[DFT-r2SCAN] amorphous InGaZnO4 of low density (5.24 g/cm³), O atom (bonded to 1 In and 2 Zn; to 1 In, 1 Ga and 2 Zn without the defect; 3.12 Å from the defect) at an O vacancy (charge 0; the missing O was bonded to 1 In, 2 Ga and 1 Zn; nearest metals Zn at 1.7 Å, Ga at 1.8 Å, Ga at 1.9 Å, In at 2.5 Å and Zn at 3.7 Å) (remark: such values missed their lab check; a learned potential made the glass): ¹⁷O QCC (C_Q) = 4.94 MHz, EFG asymmetry parameter η = 0.18